Computed values

Crystal; Symmetry; System; Theory; Result
Ni3Pt2Co; No. 12; -; EAM (force field); "G_H 60.10 GPa; isotropic Young's modulus in the Voigt–Reuss–Hill (VRH) scheme 163.8 GPa; Poisson's ratio ν_H in the Hill approximation 0.363; polycrystalline longitudinal sound velocity 4.394 km/s; transverse elastic wave velocity in the polycrystal 2.037 km/s; elastic Debye temperature θ_D 298.8 K"
L12 Sn3La; No. 221; Y-on-La substitution (YLa), 1 in 8; r²SCAN; "lattice parameter a 4.789 Å; mean dopant-site bond length (CN = 12) 3.336 Å; per-atom volume change ΔV/V_0 -0.784 %"
SnSi2Ge3; No. 156; neutral Si vacancy defect (VSi) (site 2 of 4), 48-atom cell; r²SCAN; calculated E_gap (HOMO-LUMO) 0.000 eV
CdHg3Zn4Se8; R3m; -; Stillinger-Weber (force field); average volume per atom 25.2 Å³ per atom